Simulation summary

Ag<sub>2</sub>GeTeS<sub>2</sub> in Imm2, V<sub>Ag</sub><sup>×</sup>, Ag-rich conditions
functional: r²SCAN+rVV10
E<sub>form</sub>: 0.5 eV

Cu<sub>7</sub>TiV<sub>8</sub>O<sub>32</sub> in P1
functional: r²SCAN+U+rVV10
bulk modulus B: 99 GPa

LuIn<sub>7</sub>Ga<sub>24</sub>O<sub>48</sub> in Cm
functional: B3LYP
net magnetization: 0.0 μB per atom

YSi in Pnma
functional: DFT (r2SCAN)
ΔH<sub>f</sub>: -0.9 eV/atom
experiment: YSi (Cmcm): formation enthalpy -135 kJ/mol (298 K)